At the HSE06@PBE level, a sheet of SnGeSe2 in Pmc21 (2 layers) shows a theoretical min. direct gap of 1.456 eV.
At the PET-MAD-S 1.6 (machine-learned potential) level, trigonal In<sub>2</sub>NP in P3m1 shows a ΔE<sub>f</sub> of -0.1 eV atom⁻¹.
According to DFT (PBE), a (001)-cut slab of SnCuAg (around 13 angstroms thick, outermost tin swapped out for indium) has a density of states within about 0.2 eV of the Fermi energy of 0.439 states/eV per atom.
At the DFT (PBEsol) level, a neutral nickel antisite on the lutetium site in cubic AlNiReLu in F-43m (32-atom supercell) shows a density of states within about 0.4 eV of the Fermi energy of 0.816 states/eV per atom.
According to rSCAN, a 2D slab of rhombohedral tungsten(IV) sulfide (thickness 1 layer) has an E<sub>vac</sub> − E<sub>CBM</sub> of 3.9 eV.
According to PET-OMat-S+D3(BJ) (machine-learned potential), trigonal Zr<sub>3</sub>HfSe<sub>8</sub> in P-3m1 has a bulk modulus B of 41 GPa.
According to DFT (PBEsol), a neutral Cd-on-Cr antisite in spinel CdCr2Se4 in Fd-3m (28-atom cell, from the pure elements) has a formation energy of 1.0 eV.
According to MACE-MPA-0 (machine-learned potential), triclinic Mg<sub>2</sub>CaSrO<sub>8</sub> in P-1 has a bulk modulus B of 108 GPa.
At the DFT (PBE) level, rhombohedral AlGaO<sub>3</sub> in R3c shows an average volume per atom of 9 Å³ per atom.
At the DFT (PBEsol) level, a neutral magnesium vacancy in cubic MgSc<sub>2</sub>O<sub>4</sub> in Fd-3m (28-atom supercell) shows a total magnetic moment per cell of 2 Bohr magnetons and a maximum local spin moment of 0.321 Bohr magnetons.
At the DFT (PBEsol) level, the (11-20) surface of InGaN2 in P3m1 (6.7 Å film) shows an E<sub>vac</sub> − E<sub>CBM</sub> of 4.6 eV.
At the optB86b-vdW level, elemental silicon-I (001) (d<sub>slab</sub> = 5.5 Å, hydrogen termination) shows an IP of 5.5 eV.
According to DFT-LDA, a carbon-on-nitrogen substitution (site 2 of 4) in monoclinic GaSc<sub>4</sub>YN<sub>6</sub> in P2/m (1 out of 12) (remark: doubtful: it includes the strain energy of another functional's geometry) has a ΔE<sub>sub</sub> of 4.8 eV.
According to DFT (PBE), the (0001) surface of rhombohedral Bi in R-3m (11.6 Å film) (remark: doubtful) has a density of states within about 0.2 eV of the Fermi energy of 0.090 states/eV per atom.
According to DFT (PBEsol), rhombohedral BiAu<sub>5</sub> in R32 has a density of states within about 0.4 eV of the Fermi energy of 0.303 states/eV per atom.
According to DFT (PBE), monoclinic SnSiGe (010) in Cm (d<sub>slab</sub> = 6.3 Å, hydrogen termination) has an IP of 4.8 eV.
At the r2SCAN meta-GGA level, tetragonal Al<sub>2</sub>CoRu (110) in P4/mmm (film thickness 6.2 Å) shows a density of states within about 0.2 eV of the Fermi energy of 0.692 states/eV per atom, a near-E<sub>F</sub> spin polarization of -42.81 % and a maximum local spin moment of 1.076 Bohr magnetons.
At the PBE+D3(BJ) level, NaAgO in F-43m (remark: doubtful: it includes the strain energy of another functional's geometry) shows a ΔE<sub>f</sub> of -0.6 eV atom⁻¹.
At the DFT (PBE) level, tetragonal SnInAg<sub>2</sub> in P4/mmm shows a ΔE<sub>f</sub> of 0.1 eV atom⁻¹.
According to r2SCAN0, monoclinic HfSi<sub>2</sub>N<sub>4</sub> in Pm has a theoretical energy band gap of 4.6 eV.
At the SevenNet-l3i5 (machine-learned potential) level, tetragonal Rb<sub>2</sub>BrI (110) in P4/mmm (film thickness 17.7 Å) shows a surface energy γ of 0.0 J/m^2.
According to WC, a neutral antimony vacancy (site 2 of 2) in triclinic Ga<sub>4</sub>PAsSb<sub>2</sub> in P1 (32-atom supercell) has a density of states within about 0.4 eV of the Fermi energy of 0.116 states/eV per atom.
According to DFT (PBE), neutral oxygen at an interstitial site in rock salt tantalum(IV) carbide (32-atom supercell) has a density of states within about 0.4 eV of the Fermi energy of 0.303 states/eV per atom.
At the optB88-vdW level, rhombohedral TaHfC<sub>2</sub> (10-10) in R-3m (film thickness 5.6 Å) (remark: doubtful: it includes the strain energy of another functional's geometry) shows a surface energy γ of 4.0 J/m^2.